Computed values

r2SCAN predicts that a Si dangling bond (backed by three Si) with added F near the interface of HfO2 on Si(001) (0.6 Å into the Si from interface 1, the upper (001) face of Si against HfO2) (remark: one site in one model; the site was built around H, so may be tight; a lower structure may be missing; not checked against measurements) has an Eb (positive if bound) vs. F_i at a depth of 7.9 Å in Si, at EF = Ev(Si) of 2.27 eV, an Eb (relative to F_i at 7.9 Å depth in Si, EF = EV + Eg/2 of Si, positive if bound) of 2.65 eV and an energy released on capture of an interstitial F atom from 7.9 Å inside the Si (EC − EF = 0 in Si) of 2.62 eV.